According to r2SCAN+rVV10 shifted to the HSE06 gap, Tl2Sm2NpS6 [C2/m] (remark: 4f levels left out) has a calculated absorption onset relative to the band gap of 0.40 eV, a lowest photon energy with direct absorption coefficient α_dir ≥ 10 μm⁻¹ of 3.39 eV, an absorption coefficient at 589 nm from direct transitions of 0.00 per μm and a η_max of an ideal 0.5 μm thick solar cell (direct transitions only) of 9.2 %.
According to r2SCAN+U+rVV10 shifted to the HSE06 gap, ZnMoF6 [C2/m] has a n∞ of 1.64, an ε∞ of 2.67, a 589 nm refractive index of 1.66, a static electronic birefringence of 0.094, a Δn(589 nm) of 0.100 and a lowest photon energy with direct absorption coefficient α_dir ≥ 1 μm⁻¹ of 2.76 eV.
According to r2SCAN+U, KHgCrF6 [No. 163] has a Cr-site μ_spin magnitude (incl. SOC) of 2.41 μB.
According to r2SCAN + SOC, Sb2OF8 [No. 12] has a spin splitting of the valence band of 0.00 meV, a linear spin-splitting coefficient for holes of 0.00 eV Å, a conduction-band spin splitting of 0.00 meV and a linear spin-splitting coefficient of the conduction band of 0.00 eV Å.
According to r2SCAN, Y2Ni4AsP3 [P-4m2] has an elastic tensor component C11 of 216 GPa, an elastic tensor component C12 of 105 GPa, an elastic tensor component C13 of 119 GPa, an elastic tensor component C33 of 232 GPa, an elastic tensor component C44 of 83.2 GPa and an elastic tensor component C66 of 54.0 GPa.
At the r2SCAN+rVV10 level, RuSb4 [No. 15] shows an electric field gradient Vzz at Ru of 3.04 ×10²¹ V/m², a η of the EFG at Ru of 0.10, a magnitude of e²qQ/h at the Ru site of 33.8 MHz and a position of the highest-frequency peak in the ruthenium NQR spectrum of 10.1 MHz.
According to r2SCAN, Nb3Se3S [No. 176] has a ħω_p (intraband, unscreened) of 1.83 eV, an unscreened plasma energy (minimum over polarisation directions) of 0.86 eV, a lowest plasmon frequency of 20.93 eV, a fraction of incident sunlight absorbed by an opaque specimen of 58 %, a daylight transmission at 10 nm thickness of 30 % and a width of the hyperbolic region of 0.12 eV.
At the r2SCAN level, ScZrCo2 [P4/mmm] shows a ⟨q_Bader⟩(Sc) of 1.46 e, a ⟨q_Bader⟩(Zr) of 1.36 e and a ⟨q_Bader⟩(Co) of -1.41 e.
According to r2SCAN, Y2VRu5Si2 [P4/mbm] has a number of electrons in occupied 3p states per Si atom of 2.6 and an occupied Si 3p band centre relative to EF of -4.08 eV.
According to r2SCAN+rVV10, Cs4OAt2 [I4/mmm] has an electron effective mass m* of 0.33 m₀.
According to r2SCAN, Ti2RhPt6 [No. 12] has a volume of 15.0 Å³/atom.
According to r2SCAN, V3CoNi4 [I4/mmm] has a cobalt site moment of 1.55 μB and a nickel site moment of 0.29 μB.
At the r2SCAN level, LaNi4P3 [No. 123] shows a width of the hyperbolic region of 0.00 eV and a mean ε2 over 800–2500 nm (interband only, no Drude term) of 37.
According to r2SCAN, YRhIn [No. 189] has a color coordinate L* of 75, an a* value of -1, a b* of -5 and a CIELAB chroma of 6.
At the r2SCAN level, Pd6CuBi [No. 123] shows a color coordinate L* of 84, an a* value of 0.00, a b* of 3 and a CIELAB chroma of 3.
At the r2SCAN+rVV10 shifted to the HSE06 gap level, AuAlS2 [Cmme] shows a lowest photon energy with direct absorption coefficient α_dir ≥ 1 μm⁻¹ of 3.31 eV, a calculated absorption onset relative to the band gap of 0.25 eV, a lowest photon energy with direct absorption coefficient α_dir ≥ 10 μm⁻¹ of 3.68 eV, an absorption coefficient at 589 nm from direct transitions of 0.00 per μm and a η_max of an ideal 0.5 μm thick solar cell (direct transitions only) of 2.1 %.